Calculated properties

[LAK on r2SCAN geometries] amorphous In-Ga-O with In:Ga = 1:5, O atom (bonded to 3 Ga; 3.39 Å from the defect) at interstitial H (charge -1; as a hydroxyl; nearest metals Ga at 2.5 Å, Ga at 2.5 Å, Ga at 2.6 Å, Ga at 2.6 Å and Ga at 3.0 Å) (remark: such values missed their lab check; a learned potential made the glass; metals trap two of the electrons, and in HSE06 such forms are almost never as stable as charge +1): quadrupole coupling C_Q of ¹⁷O = 5.66 MHz
[HSE06 on r2SCAN geometries] amorphous Ga-Zn-O with Ga:Zn = 5:1, O atom (bonded to 2 Ga and 1 Zn; 3.33 Å from the defect) at an O vacancy (charge +2; the missing O was bonded to 3 Ga and 1 Zn; nearest metals Zn at 2.3 Å, Ga at 2.4 Å, Ga at 2.5 Å, Ga at 2.6 Å and Ga at 3.2 Å) (remark: such values missed their lab check; a learned potential made the glass; includes a lasting rearrangement of the glass): quadrupole coupling C_Q of ¹⁷O = 5.64 MHz
[r²SCAN] amorphous 2:3:1 indium-gallium-zinc oxide, O atom (bonded to 2 In, 1 Ga and 1 Zn at 1.87 to 2.24 Å), defect-free quenched configuration #7 (remark: such values missed their lab check; a learned potential made the glass): quadrupole coupling C_Q of ¹⁷O = 4.06 MHz, field-gradient asymmetry η = 0.48
[HSE06 on r2SCAN geometries] amorphous Ga-Zn oxide (Ga:Zn = 1:2), O atom (bonded to 1 Ga and 3 Zn at 1.85 to 2.32 Å), defect-free, quenched sample 3 (remark: such values missed their lab check; a learned potential made the glass): quadrupole coupling C_Q of ¹⁷O = -3.59 MHz
[HSE06 on r2SCAN geometries] amorphous In-Ga-O with In:Ga = 1:1, O atom (bonded to 1 In and 2 Ga; 2.90 Å from the defect) at an O vacancy with one H 3.7 Å away (charge -1; as H on metal; the missing O was bonded to 1 In and 2 Ga; the metals nearest to the vacant site are In at 1.5 Å, In at 2.0 Å, In at 2.4 Å, In at 3.3 Å and Ga at 3.3 Å) (remark: such values missed their lab check; a learned potential made the glass; it may ionize in a larger cell; metals trap two of the electrons, and in HSE06 such forms are almost never as stable as charge +1): quadrupole coupling C_Q of ¹⁷O = 5.66 MHz
[r²SCAN] amorphous 2:1:1 indium-gallium-zinc oxide, O atom (bonded to 1 In and 2 Ga; 3.16 Å from the defect) at an O vacancy holding one H (charge -1; as H on metal; the missing O was bonded to 3 In and 1 Zn; nearest metals Zn at 1.7 Å, In at 1.9 Å, In at 2.0 Å, In at 2.4 Å and Ga at 3.7 Å) (remark: such values missed their lab check; a learned potential made the glass; it may ionize in a larger cell; metals trap two of the electrons, and in HSE06 such forms are almost never as stable as charge +1): quadrupole coupling C_Q of ¹⁷O = 4.53 MHz, field-gradient asymmetry η = 0.88
[HSE06 on r2SCAN geometries] amorphous 2:1:2 indium-gallium-zinc oxide, O atom (bonded to 2 In, 1 Ga and 1 Zn at 1.94 to 2.18 Å), defect-free quenched configuration #6 (remark: such values missed their lab check; a learned potential made the glass): quadrupole coupling C_Q of ¹⁷O = -2.08 MHz
[r²SCAN] amorphous In2O3 (a-In2O3), O atom (bonded to 4 In; 3.26 Å from the defect) at an O vacancy (charge +2; the missing O was bonded to 3 In; nearest metals In at 2.3 Å, In at 2.3 Å, In at 2.6 Å, In at 3.0 Å and In at 3.5 Å) (remark: such values missed their lab check; a learned potential made the glass; includes a lasting rearrangement of the glass): quadrupole coupling C_Q of ¹⁷O = 2.95 MHz, field-gradient asymmetry η = 0.42
[HSE06 on r2SCAN geometries] amorphous 1:3:6 indium-gallium-zinc oxide, O atom (bonded to 1 In and 3 Zn; 2.98 Å from the defect) at an O vacancy with one H 2.3 Å away (charge -1; as H on metal; the missing O was bonded to 1 Ga and 3 Zn; the metals nearest to the vacant site are Ga at 1.5 Å, Zn at 1.7 Å, Zn at 1.7 Å, Zn at 2.6 Å and In at 3.4 Å) (remark: such values missed their lab check; a learned potential made the glass; metals trap two of the electrons, and in HSE06 such forms are almost never as stable as charge +1): quadrupole coupling C_Q of ¹⁷O = 1.24 MHz
[LAK on r2SCAN geometries] amorphous InGaZnO4 quenched at 3 K/ps, O atom (bonded to 1 In, 1 Ga and 2 Zn; 3.83 Å from the defect) at interstitial H (charge -1; as a hydroxyl; nearest metals Ga at 2.4 Å, Ga at 2.4 Å, Zn at 2.6 Å, Ga at 3.2 Å and Ga at 3.3 Å) (remark: such values missed their lab check; a learned potential made the glass; it may ionize in a larger cell; metals trap two of the electrons, and in HSE06 such forms are almost never as stable as charge +1; the sign means little, as η is near 1): quadrupole coupling C_Q of ¹⁷O = -1.46 MHz
[HSE06 on r2SCAN geometries] amorphous 1:4:1 indium-gallium-zinc oxide, O atom (bonded to 2 In, 1 Ga and 1 Zn; to 1 In, 1 Ga and 1 Zn without the defect; 3.90 Å from the defect) at an O vacancy holding one H (charge -1; as H on metal; the missing O was bonded to 2 Ga; nearest metals Ga at 1.9 Å, Ga at 2.3 Å, Zn at 2.6 Å, Ga at 2.9 Å and Zn at 3.0 Å) (remark: such values missed their lab check; a learned potential made the glass; metals trap two of the electrons, and in HSE06 such forms are almost never as stable as charge +1; the sign means little, as η is near 1): quadrupole coupling C_Q of ¹⁷O = -3.53 MHz
[HSE06 on r2SCAN geometries] amorphous 2:1:3 indium-gallium-zinc oxide, O atom (bonded to 2 In and 1 Zn at 2.02 to 2.23 Å), defect-free quenched configuration #4 (remark: such values missed their lab check; a learned potential made the glass): quadrupole coupling C_Q of ¹⁷O = 4.61 MHz
[HSE06 on r2SCAN geometries] amorphous In-Zn-O with In:Zn = 1:5, O atom (bonded to 1 In and 3 Zn; 2.72 Å from the defect) at interstitial H (charge -1; as H on metal; nearest metals Zn at 1.6 Å, In at 1.9 Å, Zn at 2.2 Å, Zn at 3.1 Å and In at 3.2 Å) (remark: such values missed their lab check; a learned potential made the glass; usually not the lowest form at this charge; includes a lasting rearrangement of the glass): quadrupole coupling C_Q of ¹⁷O = 1.78 MHz
[r²SCAN] amorphous In-Zn oxide (In:Zn = 1:2), O atom (bonded to 1 In and 2 Zn; to 2 In and 2 Zn without the defect; 2.77 Å from the defect) at an O vacancy holding two H (charge +2; as one H on metal and a hydroxyl; the missing O was bonded to 1 In and 3 Zn; nearest metals Zn at 1.9 Å, Zn at 2.0 Å, In at 2.2 Å, Zn at 2.2 Å and Zn at 2.8 Å) (remark: such values missed their lab check; a learned potential made the glass): quadrupole coupling C_Q of ¹⁷O = 4.81 MHz, field-gradient asymmetry η = 0.75
[r²SCAN] amorphous In-Ga-O with In:Ga = 2:1, O atom (bonded to 1 In and 2 Ga at 1.83 to 2.16 Å), defect-free quenched configuration #7 (remark: such values missed their lab check; a learned potential made the glass): quadrupole coupling C_Q of ¹⁷O = 2.21 MHz, field-gradient asymmetry η = 0.44
[r²SCAN] amorphous In-Zn-O with In:Zn = 5:1, O atom (bonded to 3 In and 1 Zn at 1.89 to 2.23 Å), defect-free quenched configuration #5 (remark: such values missed their lab check; a learned potential made the glass): quadrupole coupling C_Q of ¹⁷O = -1.88 MHz, field-gradient asymmetry η = 0.68
[HSE06 on r2SCAN geometries] amorphous 3:1:1 indium-gallium-zinc oxide, O atom (bonded to 3 In; to 4 In without the defect; 3.27 Å from the defect) at an O vacancy (charge 0; the missing O was bonded to 2 In, 1 Ga and 1 Zn; nearest metals Ga at 1.4 Å, In at 2.0 Å, In at 2.2 Å, Zn at 2.6 Å and Ga at 3.2 Å) (remark: such values missed their lab check; a learned potential made the glass; it may ionize in a larger cell): quadrupole coupling C_Q of ¹⁷O = 4.18 MHz
[r²SCAN] amorphous 3:2:1 indium-gallium-zinc oxide, O atom (bonded to 1 In, 2 Ga and 1 Zn at 1.85 to 2.21 Å), defect-free quenched configuration #6 (remark: such values missed their lab check; a learned potential made the glass): quadrupole coupling C_Q of ¹⁷O = 2.71 MHz, field-gradient asymmetry η = 0.86
[r²SCAN] amorphous In-Ga-O with In:Ga = 1:2, O atom (bonded to 1 In and 3 Ga; to 3 Ga without the defect; 3.13 Å from the defect) at an O vacancy with one H 4.3 Å away (charge +1; as H on metal; the missing O was bonded to 1 In and 2 Ga; the metals nearest to the vacant site are Ga at 1.9 Å, In at 2.0 Å, Ga at 2.3 Å, In at 2.9 Å and Ga at 3.5 Å) (remark: such values missed their lab check; a learned potential made the glass): quadrupole coupling C_Q of ¹⁷O = -1.80 MHz, field-gradient asymmetry η = 0.55
[HSE06 on r2SCAN geometries] amorphous In-Ga-Zn oxide (In:Ga:Zn = 1:3:2), O atom (bonded to 1 In and 2 Ga; 3.67 Å from the defect) at an O vacancy (charge 0; the missing O was bonded to 1 In and 2 Ga; nearest metals Ga at 1.6 Å, Ga at 1.8 Å, In at 2.5 Å, Ga at 3.0 Å and Zn at 3.2 Å) (remark: such values missed their lab check; a learned potential made the glass): quadrupole coupling C_Q of ¹⁷O = 5.06 MHz
[r²SCAN] amorphous 10:1:1 indium-gallium-zinc oxide, O atom (bonded to 4 In at 2.10 to 2.21 Å), defect-free quenched configuration #5 (remark: such values missed their lab check; a learned potential made the glass; the sign means little, as η is near 1): quadrupole coupling C_Q of ¹⁷O = -2.22 MHz, field-gradient asymmetry η = 0.95
[LAK on r2SCAN geometries] amorphous In-Zn-O with In:Zn = 2:1, O atom (bonded to 4 In; 2.74 Å from the defect) at an O vacancy (charge +2; the missing O was bonded to 3 In; nearest metals In at 2.3 Å, In at 2.7 Å, In at 2.8 Å, Zn at 2.9 Å and Zn at 3.0 Å) (remark: such values missed their lab check; a learned potential made the glass; includes a lasting rearrangement of the glass; the sign means little, as η is near 1): quadrupole coupling C_Q of ¹⁷O = 1.66 MHz
[HSE06 on r2SCAN geometries] amorphous 5:1:6 indium-gallium-zinc oxide, O atom (bonded to 1 In, 1 Ga and 2 Zn; 3.40 Å from the defect) at an O vacancy holding two H (charge +2; as one H on metal and a hydroxyl; the missing O was bonded to 4 Zn; nearest metals Zn at 1.9 Å, Zn at 1.9 Å, Zn at 2.0 Å, Zn at 2.0 Å and Ga at 3.6 Å) (remark: such values missed their lab check; a learned potential made the glass): quadrupole coupling C_Q of ¹⁷O = 2.34 MHz
[r²SCAN] amorphous 4:2:3 indium-gallium-zinc oxide, O atom (bonded to 3 In and 1 Zn; 3.17 Å from the defect) at an O vacancy holding one H (charge -1; as H on metal; the missing O was bonded to 1 In, 1 Ga and 2 Zn; nearest metals Ga at 1.7 Å, Zn at 1.9 Å, Zn at 1.9 Å, In at 2.6 Å and Ga at 3.2 Å) (remark: such values missed their lab check; a learned potential made the glass; metals trap two of the electrons, and in HSE06 such forms are almost never as stable as charge +1): quadrupole coupling C_Q of ¹⁷O = 3.07 MHz, field-gradient asymmetry η = 0.51
[r²SCAN] amorphous Ga2O3 (a-Ga2O3), O atom (bonded to 3 Ga; 3.81 Å from the defect) at an O vacancy (charge +2; the missing O was bonded to 3 Ga; nearest metals Ga at 1.6 Å, Ga at 2.0 Å, Ga at 2.1 Å, Ga at 3.6 Å and Ga at 3.6 Å) (remark: such values missed their lab check; a learned potential made the glass; includes a lasting rearrangement of the glass): quadrupole coupling C_Q of ¹⁷O = 6.68 MHz, field-gradient asymmetry η = 0.52
[r²SCAN] amorphous Ga-Zn-O with Ga:Zn = 2:1, O atom (bonded to 3 Ga; 3.22 Å from the defect) at interstitial H (charge -1; as a hydroxyl; nearest metals Ga at 2.3 Å, Zn at 2.5 Å, Ga at 2.7 Å, Zn at 2.8 Å and Ga at 2.9 Å) (remark: such values missed their lab check; a learned potential made the glass; metals trap two of the electrons): quadrupole coupling C_Q of ¹⁷O = 5.47 MHz, field-gradient asymmetry η = 0.40
[HSE06 on r2SCAN geometries] amorphous 5:1:3 indium-gallium-zinc oxide, O atom (bonded to 1 In, 1 Ga and 2 Zn; 2.56 Å from the defect) at an O vacancy holding one H (charge -1; as H on metal; the missing O was bonded to 2 In and 2 Zn; nearest metals In at 1.6 Å, In at 2.0 Å, Zn at 2.1 Å, Zn at 3.2 Å and Zn at 3.5 Å) (remark: such values missed their lab check; a learned potential made the glass; metals trap two of the electrons, and in HSE06 such forms are almost never as stable as charge +1): quadrupole coupling C_Q of ¹⁷O = 2.33 MHz
[LAK on r2SCAN geometries] amorphous Ga-Zn-O with Ga:Zn = 1:5, O atom (bonded to 1 Ga and 3 Zn; 2.86 Å from the defect) at interstitial H (charge +1; as a hydroxyl; nearest metals Ga at 2.5 Å, Zn at 2.6 Å, Zn at 2.9 Å, Zn at 2.9 Å and Zn at 3.0 Å) (remark: such values missed their lab check; a learned potential made the glass): quadrupole coupling C_Q of ¹⁷O = 1.69 MHz
[LAK on r2SCAN geometries] amorphous 1:2:1 indium-gallium-zinc oxide, O atom (bonded to 2 In, 1 Ga and 1 Zn; 2.60 Å from the defect) at an O vacancy holding two H (charge +2; as one H on metal and a hydroxyl; the missing O was bonded to 2 Ga and 1 Zn; nearest metals Ga at 1.7 Å, Zn at 2.1 Å, Ga at 2.9 Å, Ga at 3.1 Å and Zn at 3.3 Å) (remark: such values missed their lab check; a learned potential made the glass; includes a lasting rearrangement of the glass): quadrupole coupling C_Q of ¹⁷O = 3.30 MHz